Calculated properties

## trigonal LaRhPdIn [P-3m1, #164]
DFT-r2SCAN results
interband ε2 (0.5 eV): 80
interband ε2 (0.75 eV): 40
interband ε2 (1 eV): 31
interband ε2 (1.25 eV): 23
interband ε2 (1.5 eV): 18
interband ε2 (2 eV): 12

## orthorhombic C10H10Br2CdN2 [Pnnm, #58]
r²SCAN+rVV10 results
nearest neighbours (H–C): 1.08 Å
nearest neighbours (N–C): 1.34 Å
nearest neighbours (N–Cd): 2.32 Å
nearest neighbours (Cd–Br): 2.80 Å

## Sr2Au4GeSi3 [P-4m2]
DFT-r2SCAN results
resistivity times mean free path along worst axis: 23.9 ×10⁻¹⁶ Ω m²

## hexagonal RbNaTl4 [P6/mmm, #191]
DFT-r2SCAN results
states at Fermi level with spin-orbit coupling: 0.37 per eV per atom

## CsTl2HgBr6 [Cm]
r²SCAN+rVV10 results
band centre from the Fermi level (filled shells, Hg 5d): -6.49 eV
electrons per atom (filled shells, Br 4p): 5.4
band centre from the Fermi level (filled shells, Br 4p): -2.20 eV

## triclinic Fe2(C2O4)(HPO4)2·2H2O [P-1, #2]
r²SCAN+U+rVV10 results
Neel temperature: 8.5 K
mean field temperature: 48 K
Curie Weiss temperature: -58 K

## orthorhombic HfAuZn2 [Cmcm, #63]
DFT-r2SCAN results
energy of formation: -0.33 eV per atom

## CaMnC [P4/nmm]
r²SCAN+rVV10 results
quadrupole coupling size (Mn): 44.1 MHz
highest NQR line (Mn): 13.2 MHz
field gradient Vzz (C): 0.74 ×10²¹ V/m²
field gradient's asymmetry (C): 0.00

## HfTiPt2 [Amm2]
DFT-r2SCAN results
mean Bader charge (Hf): 1.84 e
mean Bader charge (Ti): 1.59 e
mean Bader charge (Pt): -1.71 e

## orthorhombic Cs2ScTe3 [Cmcm, #63]
r²SCAN+rVV10 results
field gradient Vzz (Cs): 4.31 ×10²¹ V/m²
field gradient's asymmetry (Cs): 0.40
quadrupole coupling size (Cs): 0.357 MHz
highest NQR line (Cs): 0.075 MHz
field gradient Vzz (Sc): 1.72 ×10²¹ V/m²
field gradient's asymmetry (Sc): 0.11

## tetragonal LaMg4Ga2 [P4_2/mnm, #136]
DFT-r2SCAN results
volume: 22.8 Å³ per atom

## tetragonal RhAu8 [I4/mmm, #139]
DFT-r2SCAN results
width of hyperbolic range: 0.00 eV
mean interband ε2 from 800 to 2500 nm: 35

## Tl3ErI6 [C2]
r²SCAN+rVV10 results
electron mass (along b): 0.53 m_e
electron mass (at 12° from a): 0.60 m_e
electron mass (at 12° from the normal to the ab plane): 0.70 m_e

## monoclinic BaTi5O11 [P2_1/c, #14]
DFT-r2SCAN results
hole mass (along b): 2.1 m_e
hole mass (at 6° from c): 3.8 m_e
hole mass (at 6° from the normal to the bc plane): 5.4 m_e

## orthorhombic Cu4Te5Se [Pmmn, #59]
DFT-r2SCAN results
states at the Fermi level: 0.58 per eV per atom

## C14H16CdN2O6 [P21/c]
r²SCAN+rVV10 results
electrons per atom (filled shells, C 2p): 2.7
band centre from the valence band top (filled shells, C 2p): -4.82 eV
electrons per atom (filled shells, O 2p): 4.9
band centre from the valence band top (filled shells, O 2p): -3.28 eV

## tetragonal BaSr3Bi2O [I4mm, #107]
r²SCAN+rVV10 results
shear modulus: 25.5 GPa
Young's modulus: 62.6 GPa
Poisson ratio: 0.23
density: 6.07 g/cm³
hydrostatic bulk modulus: 37.7 GPa
universal anisotropy index: 0.35

## orthorhombic MgZrCu3 [Cmcm, #63]
DFT-r2SCAN results
volume: 15.4 Å³ per atom

## tetragonal GeVO4 [I4_1md, #109]
r²SCAN+U results
energy above hull: 0.0 meV/atom
density: 5.43 g/cm³

## YMgAu2 [Fm-3m]
DFT-r2SCAN results
volume: 20.5 Å³ per atom

## Ba2VN3 [Cmce]
DFT-r2SCAN results
shear modulus: 33.5 GPa
Young's modulus: 88.3 GPa
Poisson ratio: 0.32
density: 5.51 g/cm³
hydrostatic bulk modulus: 80.0 GPa
universal anisotropy index: 1.2

## Ba2YNpO6 [C2/m]
DFT-r2SCAN results
energy above hull: 0.0 meV/atom
cohesive energy: 6.42 eV/atom
density: 7.07 g/cm³
formation energy with spin-orbit coupling: -3.480 eV/atom

## monoclinic Nb3Mn8Zn [Cm, #8]
DFT-r2SCAN results
bulk modulus: 88 GPa

## orthorhombic Ba3Rh3Sn [Cmcm, #63]
DFT-r2SCAN results
nearest neighbours (Rh–Sn): 2.68 Å
nearest neighbours (Rh–Rh): 2.72 Å
nearest neighbours (Ba–Rh): 3.07 Å